First-principles data

[PBE+rVV10L] (111) Nb3Sn surface (Pm-3m), film 9.6 angstroms in thickness: workfunction = 4.63 eV